First-principles data

When a neutral copper-on-arsenic antisite defect in CaCuAs (I4₁md) (vs. pure elements, 30 atoms/cell) is calculated with GGA-PBEsol, the formation energy is 2.50 eV. When the neutral nitrogen interstitial in Ir₅Co₄ (I4/mmm) (vs. pure elements, 27 atoms/cell) is calculated with GGA-PBEsol (remark: not the ground state), the formation energy is 0.74 eV. When a neutral fluorine monovacancy in Li₂CrO₂F (P3̄m1) (vs. pure elements, 24 atoms/cell) is calculated with N12 (remark: not the ground state), the formation energy is 6.49 eV. We ran r2SCAN meta-GGA on Ru₂CuAl₃ (Cmmm) and found that its volume is 13.1 Å³ per atom. We ran r²SCAN+D3(BJ) on a 2D sheet of GeSeTe (Pmm2) (layer number N = 1) and found that its mean distance to the nearest neighbour is 2.461 Å, its height between the outermost atoms is 3.174 Å, its lattice constant a is 3.756 Å and its lattice constant b is 3.931 Å. When a phosphorus dopant on a bismuth site (site 2 of 2) in Pd₃Bi (Pmma) (1 in every 8 substituted) is calculated with r2SCAN meta-GGA, the lattice constant a is 9.320 Å, the lattice constant b is 5.741 Å, the lattice constant c is 5.097 Å, the mean distance from the doped site to its 12 nearest neighbours is 2.886 Å and the change in volume per atom is -1.277 %. When the (100) surface of FePdP (P4/nmm) (5.4 Å thick film) is calculated with DFT-LDA, the density of states within about 0.2 eV of the Fermi level is 0.924 states/eV per atom, the spin polarisation near the Fermi level is -39.28 % and the largest spin moment on one atom is 1.897 μB. We ran HSE06 hybrid DFT on a ruthenium dopant on a bismuth site in SrBi₂O₆ (P3̄1m) (doped with 6.25% ruthenium) and found that its lattice constant a is 5.519 Å, its lattice constant c is 5.389 Å, its mean distance from the doped site to its 6 nearest neighbours is 1.945 Å and its change in volume per atom is -0.856 %. When a (100) surface slab of MnCo₄Ni₄ (about 11 Å thick, orientation given in the ordered crystal's axes, with platinum in place of the outermost nickel) is calculated with GGA-PBEsol, the net magnetic moment is 1.35 μB per atom. When a neutral silver-on-copper antisite defect in Ag₂CuAl₂ (R3m) (vs. pure elements, 35 atoms/cell) is calculated with PET-OMat-S (machine-learned potential), the formation energy is 0.04 eV. When a nickel dopant on a copper site (site 3 of 3) in Sr₂Cu₄AlGe₃ (C222) (1 in every 12 substituted) is calculated with GGA-PBEsol, the density of states within about 0.4 eV of the Fermi level is 0.424 states/eV per atom. When MgLaRhSi2 (F222) is calculated with PBEsol+DMFT, the largest lasting moment of a d shell in the paramagnet is 0.057 μB, the largest instantaneous moment of a d shell is 1.140 μB and the mass enhancement of the quasiparticles is 1.044. We ran BEEF-vdW on La₂YRhPd₂Sn₃ (Amm2) (remark: doubtful: it includes the strain energy of another functional's geometry) and found that its formation energy is -0.90 eV per atom. When a lithium dopant on a gallium site (site 2 of 3) in MnGa₆ (Cmcm) (1 in every 24 substituted) is calculated with GGA-PBEsol, the density of states within about 0.4 eV of the Fermi level is 0.388 states/eV per atom, the spin polarisation near the Fermi level is -2.48 %, the net spin moment of the cell is 0.239 μB and the largest spin moment on one atom is 0.520 μB. When a silver dopant on a zirconium site in WC-type zirconium monotelluride (1 in every 18 substituted) is calculated with GGA-PBEsol, the density of states within about 0.4 eV of the Fermi level is 0.406 states/eV per atom. When a neutral palladium-on-gold antisite defect in Ba₂Pd₆AuB (R3̄m) (40 atoms per supercell) is calculated with mBEEF, the density of states within about 0.4 eV of the Fermi level is 0.280 states/eV per atom. We ran GGA-PBEsol on the (11-20) surface of In3Cu2Co2Sb3 (P3m1) (4.1 Å film) and found that its work function is 4.30 eV. When a scandium dopant on a barium site (site 2 of 2) in 6H-BaFeO₃ (1 in every 6 substituted) is calculated with PBEsol+SOC, the density of states within about 0.4 eV of the Fermi level is 0.342 states/eV per atom, the net spin moment of the cell is 18.97 μB, the largest spin moment on one atom is 3.630 μB and the largest orbital moment on one atom, in size is 0.042 μB. We ran PBEsol+DMFT on SrRu₂O₆ (P3̄1m) and found that its largest lasting moment of a d shell in the paramagnet is 0.798 μB and its largest instantaneous moment of a d shell is 1.862 μB. When a neutral magnesium monovacancy in MgScCu₄ (F4̄3m) (vs. pure elements, 48 atoms/cell) is calculated with HSE06 hybrid DFT (remark: doubtful: it includes the strain energy of another functional's geometry), the formation energy is 1.81 eV. We ran HISS on cesium manganese bromide (CsMnBr₃) (P6₃/mmc) (remark: not the ground state) and found that its elastic constant C44 is 0.38 GPa, its largest spin moment on one atom is 4.690 μB and its Poisson's ratio (Hill average) is 0.370. In experiments on CsMnBr3 (P63/mmc), the C44 is 2.9 GPa (single crystal, 298 K, ultrasonic phase comparison) and the ordered moment is 3.5 μB (CsNiCl3 type, for Mn, 4.5 K). When a tellurium dopant on a vanadium site in calcium orthovanadate (Ca₃V₂O₈) (C2/m) (1 in every 8 substituted) is calculated with GAM, the net spin moment of the cell is 0.998 μB and the largest spin moment on one atom is 0.293 μB. When CrPd₂O₆ (C2/m) is calculated with r²SCAN+rVV10, the net magnetic moment is 0.22 μB per atom. When the (112̄0) surface of ZrNb₃N₄ (P6̄m2) (7.5 Å thick film) is calculated with HSE06 hybrid DFT, the work function is 3.86 eV.